A H interstitial in Na$_{2}$MgSbI (space group P4/nmm, no. 129) was studied in r2SCAN, against HSE06's band edges, where its donor ionization energy equals 1.05 eV, its acceptor transition level relative to the valence band maximum equals 0.73 eV, its deepest defect energy level (above the VBM or below the CBM, whichever is closer) equals 0.73 eV and its formation energy of H_i⁺ at the VBM equals 1.09 eV.
An Ag interstitial in h-BN-type MgO was studied in r2SCAN, against HSE06's band edges, where its donor ionization energy equals 0.71 eV and its deepest defect energy level (above the VBM or below the CBM, whichever is closer) equals 0.71 eV.
A H interstitial in Sr$_{3}$MoO$_{6}$ (space group R$\bar{3}$, no. 148) was studied in r2SCAN, against HSE06's band edges, where its donor ionization energy equals 1.06 eV and its E$_{f}$(H_i⁺) at the VBM referenced to H$_{2}$(g) equals -2.36 eV.
A P-on-S substitution in Zn$_{4}$AlAsS$_{4}$ (space group I$\bar{4}$, no. 82) was studied in r2SCAN, against HSE06's band edges, where its donor ionization energy equals 2.49 eV, its acceptor transition level relative to the valence band maximum equals 0.81 eV, its deepest defect energy level (above the VBM or below the CBM, whichever is closer) equals 0.81 eV, its acceptor-related photoluminescence band maximum ħω_max equals 1.81 eV and its classical carrier capture barrier ΔE$_{b}$ equals 3.39 eV.
Within r2SCAN, against HSE06's band edges, interstitial H in Li2Ga2TiGeO8 (space group P212121) is found to have a donor ionization energy of 1.31 eV, a deepest defect energy level (above the VBM or below the CBM, whichever is closer) of 1.31 eV and an E$_{f}$(H_i⁺) at the VBM referenced to H$_{2}$(g) of -2.29 eV.
Within a hydrogen-like model (on r2SCAN+rVV10's band mass), a H interstitial in ScMoB$_{4}$ (space group Pbam, no. 55) (remark: a hydrogen-like estimate) is found to have a donor ionization energy of 0.00 eV and a deepest defect energy level (above the VBM or below the CBM, whichever is closer) of 0.00 eV.
Within r2SCAN, against HSE06's band edges, interstitial H in BeTe (space group P63mc) is found to have a donor ionization energy of 2.08 eV, a deepest defect energy level (above the VBM or below the CBM, whichever is closer) of 0.82 eV, an acceptor transition level relative to the valence band maximum of 0.82 eV and a formation energy of H_i⁺ at the VBM of 1.60 eV.
A F-on-O substitution in Ho$_{2}$Si$_{2}$O$_{7}$ (space group P2$_{1}$/c, no. 14) was studied in r2SCAN, against HSE06's band edges (remark: 4f levels left out), where its donor ionization energy equals 2.15 eV, its acceptor transition level relative to the valence band maximum equals 4.73 eV and its depth of the deepest fluorine defect level equals 2.15 eV.
A H interstitial in Hg$_{2}$ZnS$_{3}$ (space group Cmc2$_{1}$, no. 36) was studied in a hydrogen-like model (on r2SCAN's band mass) (remark: a hydrogen-like estimate), where its donor ionization energy equals 0.01 eV and its deepest defect energy level (above the VBM or below the CBM, whichever is closer) equals 0.01 eV.
A H interstitial in aeschynite-type CaNb$_{2}$O$_{6}$ was studied in r2SCAN, against HSE06's band edges, where its donor ionization energy equals 0.42 eV, its acceptor transition level relative to the valence band maximum equals 4.39 eV, its deepest defect energy level (above the VBM or below the CBM, whichever is closer) equals 0.42 eV and its E$_{f}$(H_i⁺) at the VBM referenced to H$_{2}$(g) equals -2.98 eV.
Interstitial H in Ba3SiO (space group Pnma) was studied in a hydrogen-like model (on r2SCAN's band mass) (remark: a hydrogen-like estimate), where its donor ionization energy equals 0.01 eV and its deepest defect energy level (above the VBM or below the CBM, whichever is closer) equals 0.01 eV.
A F interstitial in GaAlO$_{3}$ (space group Pna2$_{1}$, no. 33) was studied in r2SCAN, against HSE06's band edges, where its donor ionization energy equals 2.22 eV, its acceptor transition level relative to the valence band maximum equals 3.24 eV and its deepest defect energy level (above the VBM or below the CBM, whichever is closer) equals 2.22 eV.
Within r2SCAN, against HSE06's band edges, a N-on-O substitution in AgTeO$_{3}$ (space group P2$_{1}$/m, no. 11) is found to have a donor ionization energy of 1.77 eV, a dopant acceptor ionization energy E$_{A}$ − E$_{V}$ of 1.44 eV and a deepest defect energy level (above the VBM or below the CBM, whichever is closer) of 1.25 eV.
Interstitial H in Ga3Al4SbAs6 (space group R3) was studied in r2SCAN, against HSE06's band edges, where its donor ionization energy equals 1.24 eV, its deepest defect energy level (above the VBM or below the CBM, whichever is closer) equals 0.74 eV, its acceptor transition level relative to the valence band maximum equals 0.74 eV and its formation energy of H_i⁺ at the VBM equals 1.21 eV.
Within r2SCAN, against HSE06's band edges, a P-on-S substitution in Cs$_{2}$Zn$_{3}$S$_{4}$ (space group Ibam, no. 72) is found to have a donor ionization energy of 2.76 eV, a dopant acceptor ionization energy E$_{A}$ − E$_{V}$ of 1.53 eV and a deepest defect energy level (above the VBM or below the CBM, whichever is closer) of 1.53 eV.
Within r2SCAN+rVV10, against HSE06's band edges, a H interstitial in Be$_{5}$Sb$_{2}$Te$_{4}$ (space group I4$_{1}$/amd, no. 141) is found to have a donor ionization energy of 1.06 eV, an acceptor transition level relative to the valence band maximum of 0.36 eV, a deepest defect energy level (above the VBM or below the CBM, whichever is closer) of 0.36 eV and a formation energy of H_i⁺ at the VBM of 1.56 eV.
Within r2SCAN, against HSE06's band edges, a H interstitial in Ag$_{2}$BeSiTe$_{4}$ (space group I$\bar{4}$, no. 82) is found to have a donor ionization energy of 1.05 eV, an acceptor transition level relative to the valence band maximum of 0.64 eV, a deepest defect energy level (above the VBM or below the CBM, whichever is closer) of 0.64 eV and a formation energy of H_i⁺ at the VBM of 1.19 eV.
Te on I's site in RbTl2I3 (space group P-3m1) was studied in r2SCAN, against HSE06's band edges, where its donor ionization energy equals 2.12 eV, its acceptor transition level relative to the valence band maximum equals 1.08 eV and its deepest defect energy level (above the VBM or below the CBM, whichever is closer) equals 1.08 eV.
A H interstitial in Cu$_{2}$GaBTe$_{4}$ (space group I$\bar{4}$, no. 82) was studied in r2SCAN+rVV10, against HSE06's band edges, where its donor ionization energy equals 1.48 eV, its acceptor transition level relative to the valence band maximum equals 0.07 eV, its deepest defect energy level (above the VBM or below the CBM, whichever is closer) equals 0.07 eV and its formation energy of H_i⁺ at the VBM equals 1.53 eV.
Within r2SCAN, against HSE06's band edges, a H interstitial in cubic antiperovskite Mg$_{3}$AsN is found to have a donor ionization energy of 0.98 eV, an acceptor transition level relative to the valence band maximum of 1.32 eV, a deepest defect energy level (above the VBM or below the CBM, whichever is closer) of 0.98 eV and a formation energy of H_i⁺ at the VBM of 0.96 eV.
A H interstitial in B$_{2}$AsP (space group P$\bar{4}$m2, no. 115) was studied in r2SCAN, against HSE06's band edges, where its donor ionization energy equals 1.13 eV, its acceptor transition level relative to the valence band maximum equals 1.53 eV, its deepest defect energy level (above the VBM or below the CBM, whichever is closer) equals 0.67 eV and its formation energy of H_i⁺ at the VBM equals 2.32 eV.
Within r2SCAN, against HSE06's band edges, interstitial Ru in SrNdAlGeO6 (space group C2/c) (remark: 4f levels left out) is found to have a donor ionization energy of 2.44 eV and a deepest defect energy level (above the VBM or below the CBM, whichever is closer) of 2.44 eV.
A Mg-on-Sc substitution in ScSbS$_{3}$ (space group Pnma, no. 62) was studied in r2SCAN+rVV10, against HSE06's band edges, where its donor ionization energy equals 1.82 eV, its dopant acceptor ionization energy E$_{A}$ − E$_{V}$ equals 0.29 eV and its deepest defect energy level (above the VBM or below the CBM, whichever is closer) equals 0.29 eV.
Within r2SCAN, against HSE06's band edges, a H interstitial in Ca$_{5}$SnTe$_{6}$ (space group P$\bar{3}$m1, no. 164) is found to have a donor ionization energy of 1.21 eV, an acceptor transition level relative to the valence band maximum of 0.72 eV, a deepest defect energy level (above the VBM or below the CBM, whichever is closer) of 0.72 eV and a formation energy of H_i⁺ at the VBM of 1.28 eV.